Computed values

Formula, Symmetry, Case, Functional, Maximum spin magnetic moment on a single atom [μ_B]
VCuCl2F, #12, pressurized to 6 GPa, optB88-vdW+U, 2.636
KCrAsO4, #33, -, r2SCAN, 3.680